Calculated properties

RPBE//rev-vdW-DF2 run on SiH2SiH2 adsorbed on Ni-terminated δ-Ni2Si(100) (axes b < a < c) precovered with 13.4 Si per nm², surface cell area 1.05 nm² (remark: the same calculation in rev-vdW-DF2 missed its lab check on clean surfaces; the surface itself rearranges) finished: formation energy relative to SiH4(g) and H2(g) = -0.39 eV, change in adsorbate binding energy from the clean surface (positive = weakened, negative = strengthened) = 1.29 eV
r2SCAN ΔSCF on r2SCAN+rVV10 geometries run on bare Si0.5Ge0.5(100) slab with surface dimers buckled in a p(2 × 2) pattern, Cl atom (bonded to Hf; one of 2 alike) of intact adsorbed HfCl4, adsorbate coverage of 0.82 per nm² (remark: its lab check passed, but had no case like this; one random arrangement of the alloy; less sure, as electrons probably drifted into a level that the hole pulls down) finished: Cl 2p3/2 binding energy (referenced to the vacuum level of the adsorbate-free surface, calibrated to one measured line) = 203.75 eV
TASK run on an N dangling bond (backed by three Ga) with added F near the interface of SiO2 on the polar faces of Al0.25Ga0.75N, 1.1 Å into the Al0.25Ga0.75N from interface 2, the N face, (000-1), of Al0.25Ga0.75N against SiO2 (remark: one site in one model; a metastable level in HSE06; a lower structure may be missing; the carrier is trapped on other atoms nearby; the same calculation in HSE06 missed its lab check) finished: defect transition level (+1/0) above EV of Al0.25Ga0.75N = 0.27 eV
HISS run on monoclinic HfO2 (P21/c), Ba–vacancy defect pair (Ba_{Hf}–V_{O}), at the O site with 3 Hf neighbors (average distance 2.08 Å), spin moment 1 μB in the +1 charge state and 0 μB in the 0 charge state (remark: one charge is never the lowest (negative U); such values missed their lab check) finished: ΔE_rel at q = +1, initial geometry q = 0 = 1.31 eV, S (q = +1, from the q = 0 geometry) = 36, effective phonon energy at charge +1, +1/0 configuration coordinate = 32 meV, ΔE_rel at q = 0, initial geometry q = +1 = 1.47 eV, S (q = 0, from the q = +1 geometry) = 38, effective phonon energy at charge 0, +1/0 configuration coordinate = 34 meV
r2SCAN+rVV10 run on amorphous Si40O70 (SiOₓ, x = 1.75), reaction Si-Si + HBr → Si-Br + H-Si of one molecule with one Si-Si bond, at one 2.3 Å bond picked for a low product, with the attacked Si bonded to 3 O and 1 Si, and the leaving Si to 3 O and 1 Si at angles of 110°, 110° and 111° to the bond, in the product (remark: the glass is a bond-switching model) finished: d(Si_attacked–Si_leaving) = 3.43 angstrom, internuclear distance r between the attacked silicon and the bromine of the attacking molecule = 2.16 angstrom, interatomic distance between the reacting molecule's Br and the migrating H = 4.44 angstrom, Si(leaving)–H(transferred) distance = 1.43 angstrom
G0W0@ωB97X-D3(BJ)//ωB97X-D3(BJ) run on gaseous Ru(allyl), name: (allyl)ruthenium (remark: not checked against measurements) finished: binding energy of occupied level 1, counted from the highest, with levels of like energy grouped = 6.6 eV, binding energy of occupied level 2, counted from the highest, with levels of like energy grouped = 6.9 eV, binding energy of occupied level 3, counted from the highest, with levels of like energy grouped = 7.1 eV, binding energy of occupied level 4, counted from the highest, with levels of like energy grouped = 7.3 eV, binding energy of occupied level 5, counted from the highest, with levels of like energy grouped = 7.5 eV, binding energy of occupied level 6, counted from the highest, with levels of like energy grouped = 7.5 eV
optB88-vdW//rev-vdW-DF2 run on the reaction Ni(C2H4)Cl* → NiCl* + C2H4* on Al-terminated NiAl(100) (remark: this method puts whole depositions too far uphill) finished: energy of reaction with all species adsorbed separately = -0.28 eV
HSE06 run on Y/Mo co-substituted Pca2₁ HfO2 (Y on 12.5% of cation sites, Mo on 6.25% of cation sites), at zero stress, single quasirandom Hf26Y4Mo2O64 supercell without domain walls, tensor axes: 1 long axis, 3 along P (P = 0 in fluorite) (remark: not checked against measurements) finished: piezoelectric coefficient e33 = -1.65 C/m², piezoelectric coefficient e31 = -2.62 C/m², piezoelectric coefficient e32 = -1.60 C/m², piezoelectric coefficient e15 = -0.42 C/m², piezoelectric coefficient e24 = 0.46 C/m²
ωB97M-V/SMD//B3LYP-D4 run on OH⁻ cleavage of Si-C in Si(OH)3-CH2F(aq), a cluster model of a low-κ film as made or after plasma, 3 extra explicit H2O, [etchant] = 1 M, associative pathway (remark: this method missed its lab check) finished: Gibbs free energy barrier at 25 °C (largest rise from the reactants or any preceding minimum) = 99.6 kJ mol⁻¹, decadic logarithm of the Eyring–Polanyi rate per bond in s⁻¹ at 25 °C with etchant at 1 mol dm⁻³ = -4.6, Eyring log(k2/M⁻¹ s⁻¹) per bond at 25 °C and infinite dilution = -2.4
r2SCAN+rVV10//rev-vdW-DF2 run on reaction ZrCp2Cl2* + Al(N(CH3)2)2* → ZrCp2Cl* + Al(N(CH3)2)2Cl* on Al-terminated D023-ZrAl3(110) (remark: this method puts whole depositions too far uphill) finished: energy of reaction with all species adsorbed separately = -0.62 eV
PBEsol ΔSCF on r2SCAN+rVV10 geometries run on bare Ta(110), O atom (bonded to 3 Ta of the surface) of reacted OH (split into O (on Ta) and H (on Ta)), coverage 0.81 per nm² (remark: not checked against measurements; other products may be lower) finished: XPS chemical shift of O 1s vs. O bonded to 2 H in H2O(g) (adsorbate-free surface work function added) = -4.28 eV
binary-encounter-Bethe (BEB) theory on G0W0 levels//ωB97X-D3(BJ) run on gaseous MoF5(NCO), name: pentafluoro(isocyanato)molybdenum (remark: not checked against measurements) finished: peak electron-impact total ionization cross section (TICS) = 14.2 Å², electron energy at the ionization cross section maximum = 110 eV